Simulation summary

DFT (LDA) run on Ir4Sn3Pb5 (P-43m) finished: formation energy per atom = 0.09 eV/atom
MACE-MPA-0 (machine-learned potential) run on Na2YScSe4 (P2/m) finished: formation energy per atom = -1.65 eV/atom
vdW-DF3-opt2 run on ScPt2Ga4 (R-3m) finished: formation energy per atom = -0.73 eV/atom
WC run on Zn2LaSi2 (P4/mmm) finished: formation energy per atom = -0.41 eV/atom
WC run on Cs2AuAs (Cmcm) (remark: doubtful: it includes the strain energy of another functional's geometry) finished: formation energy per atom = -0.53 eV/atom
hybrid DFT (HSE06) run on Si2C3 (C2/m) finished: formation energy per atom = 0.64 eV/atom
hybrid DFT (HSE06) run on Ga3AlN3Sb (R3m) (remark: doubtful: it includes the strain energy of another functional's geometry) finished: formation energy per atom = -0.06 eV/atom
DFT (LDA) run on TiReSeTe3 (P3m1) finished: formation energy per atom = -0.28 eV/atom
DFT-PBEsol run on CoPdGe4 (R-3m) finished: formation energy per atom = -0.23 eV/atom
DFT-PBEsol run on TaTi2N3 (P6_3mc) finished: formation energy per atom = -1.25 eV/atom
OFR2 run on Pt5In (P-62m) finished: formation energy per atom = -0.21 eV/atom
WC run on NaYSSe (R3m) finished: formation energy per atom = -1.82 eV/atom
DFT-PBEsol run on Ba2SnGe (Amm2) finished: formation energy per atom = -0.69 eV/atom
DFT (r2SCAN) run on Cd2Mg5Se7 (R3m) finished: formation energy per atom = -1.26 eV/atom
SCAN run on Zr4SiGe3Te2Se2 (Fmm2) (remark: doubtful: it includes the strain energy of another functional's geometry) finished: formation energy per atom = -1.00 eV/atom
DFT (r2SCAN) run on ordered In0.8Al0.2As0.2Sb0.8 (R3m) finished: formation energy per atom = -0.24 eV/atom
DFT-PBEsol run on Zn3InSnSe2 (R-3m) finished: formation energy per atom = -0.08 eV/atom
DFT (r2SCAN) run on CaCuGeH (P4/nmm) finished: formation energy per atom = -0.43 eV/atom
DFT (LDA) run on Ca2LaN2 (R-3m) (remark: doubtful: it includes the strain energy of another functional's geometry) finished: formation energy per atom = -1.23 eV/atom
DFT (r2SCAN) run on PtAg4Sn (C2/m) finished: formation energy per atom = -0.04 eV/atom
optPBE-vdW run on SrCuPtSn2 (I-4m2) finished: formation energy per atom = -0.51 eV/atom
N12 run on In3Ga4SbAs6 (Cm) finished: formation energy per atom = -0.21 eV/atom
DFT (LDA) run on ScAlTa2O8 (P2/m) (remark: doubtful: it includes the strain energy of another functional's geometry) finished: formation energy per atom = -3.38 eV/atom
SevenNet-0 (machine-learned potential) run on Au3SnBi2 (I4/mmm) finished: formation energy per atom = -0.03 eV/atom
SCAN+rVV10 run on TiSi4C5 (P3m1) finished: formation energy per atom = -0.27 eV/atom
hybrid DFT (HSE06) run on Hf2IrAg (P4/mmm) finished: formation energy per atom = -0.47 eV/atom
DFT (r2SCAN) run on HfZrN2O (I4mm) finished: formation energy per atom = -2.47 eV/atom
DFT-PBEsol run on BAlNAs (R3m) finished: formation energy per atom = -0.22 eV/atom
hybrid DFT (HSE06) run on MgAg2SnTe4 (I-4) finished: formation energy per atom = -0.44 eV/atom
r²SCAN+D3(BJ)-ATM run on Sc4Rh4TeS3 (P-43m) finished: formation energy per atom = -1.18 eV/atom
PET-OMat-S (machine-learned potential) run on ordered Zn0.5Cd0.5Sb2 (Pc) finished: formation energy per atom = 0.00 eV/atom
PET-OMAD-S (machine-learned potential) run on Y2RuSi (Amm2) finished: formation energy per atom = -0.64 eV/atom